DFT results

Calculations on CuCdF5 (space group P-1, triclinic) with r²SCAN yield an electron effective mass m_e* at 5° from c of 1.4 mₑ and an effective electron mass at 13° to the b* axis of 12 mₑ.
With r²SCAN, we obtain for FeNi4Cu (space group Pmmm, orthorhombic) an avg. Bader vol. (Fe) of 10.3 Å³, an avg. Bader vol. (Ni) of 11.1 Å³ and an avg. Bader vol. (Cu) of 10.8 Å³.
With r²SCAN, we obtain for CaRuO3 (space group P6_322, hexagonal) a D_calc of 4.71 g cm⁻³.
Calculations on Rb3TlRu2O8 (space group P-3m1, trigonal) with r²SCAN yield an atomic volume of 20 Å³/atom.
Calculations on CaScHfPt2 (space group I-4m2) with r²SCAN yield a computed E_g of 0.0 eV.
Calculations on Rb2CeYSe4 (space group P2/m, monoclinic) with r2SCAN+rVV10 yield a conduction-band effective mass of 1.50 mₑ.
Calculations on Sr2Si5N8 (space group Pmn2_1, orthorhombic) with r²SCAN yield an E(VB) − E(VB−1) of 0.00 eV.
Calculations on Y8BiAs3Te4 (space group R-3m, rhombohedral) with r2SCAN+rVV10 yield a real part ε_1 of the complex permittivity for 633 nm light of 6.1 and an imaginary part of the dielectric function at 633 nm of 5.1.
With HSE, we obtain for BaBeCl4 (space group P2_1/m, monoclinic) a computed direct band gap of 7.41 eV and a computed band gap with SOC of 7.25 eV.
Calculations on HfIr (space group P2_1/m, monoclinic) with r²SCAN yield a PDOS(E_F) of hafnium 5d orbitals per eV per atom of Hf of 0.45 and a PDOS(E_F) of iridium 5d orbitals per eV per atom of Ir of 0.20.
With r2SCAN+rVV10 shifted to the HSE06 gap, we obtain for CrO3 (space group Pnma, orthorhombic) a refractive index at 589 nm for light polarized along a of 2.27, a refractive index n along [010] at λ = 589 nm of 2.51 and a RI at 589 nm (along c) of 2.41. Experimentally, CrO3 (Ama2) has a refractive index of 1.722 (film, at 248 nm) and a refractive index of 1.874 (film, at 564 nm).
Calculations on Ca2PdZn (space group P2_1/m, monoclinic) with r²SCAN yield a L* value of 85, a redness (a*) of -5, a yellowness (b*) of 10 and a metric chroma C*_ab of 11.